- diamond cubic Si in Fd-3m, In on Si's site next to interstitial Cr, charge 0, spin 5/2, about C3v symmetry, nucleus: Si with 4 Si at 2.35 to 2.36 Å, 4.52 Å from the atom with the most spin, mean of 3 alike: HSE06 (remark: the isotropic part lacks core polarization) ²⁹Si a_iso -2.95 MHz, anisotropic HF interaction constant b for ²⁹Si (defined by A∥ = a + 2b) -0.20 MHz
- 4H-SiC in P63mc, no. 186, Au_Si center, 4H polytype, charge -2, spin 1/2, on the hexagonal site of Si, about Cs symmetry, nucleus: Si with 4 C at 1.80 to 1.91 Å, 3.07 Å from the atom with the most spin, mean of 2 alike: DD-PBE0 on HSE06 geometries (remark: the isotropic part lacks core polarization) ²⁹Si a_iso -13.0 MHz, anisotropic HF interaction constant b for ²⁹Si (defined by A∥ = a + 2b) -0.61 MHz